With r2SCAN with half a core hole, we obtain for an O atom (of a hydroxyl; neighbours Zn at 2.09 Å (which has 4 O), In at 2.28 Å (6 O), In at 2.52 Å (6 O); H at 0.977 Å; 0.98 Å from the defect) at interstitial H (charge +1; as a hydroxyl; nearest metals Zn at 2.4 Å, Zn at 2.6 Å, In at 2.7 Å, Ga at 3.0 Å and In at 3.0 Å) in a-InGaZnO4 model prepared by cooling at 270 K/ps (1 eV smearing, energy calibration from the experimental ZnO peak position) (remark: such values missed their lab check; a learned potential made the glass; includes a lasting rearrangement of the glass) a rising-edge energy at 0.25 Mb in the O K-edge absorption spectrum of 532.58 eV, an intensity-weighted mean energy of the O K-edge absorption (528–548 eV) of 539.60 eV, an O K-edge XAS peak position (1st of 2 peaks) of 540.0 eV and an O K-edge photoabsorption peak location (no. 2 of 2) of 544.3 eV.
Calculations on an O atom (neighbours Ga at 1.87 Å (which has 4 O), Ga at 1.89 Å (4 O), Zn at 2.08 Å (4 O), Zn at 2.10 Å (4 O)) in amorphous Ga-Zn oxide (Ga:Zn = 1:2) (defect-free, quenched sample 7, 1 eV broadening, energy scale calibrated to ZnO's measured peak) with LAK with a full core hole on r2SCAN geometries (remark: such values missed their lab check; a learned potential made the glass) yield a rising-edge energy at 0.25 Mb in the O K-edge absorption spectrum of 533.00 eV, an intensity-weighted mean energy of the O K-edge absorption (528–548 eV) of 538.66 eV, an O K-edge XAS peak position (1st of 3 peaks) of 535.4 eV, an O K-edge photoabsorption peak location (no. 2 of 3) of 536.8 eV and an O K-edge absorption peak energy (3rd of 3 peaks) of 545.2 eV.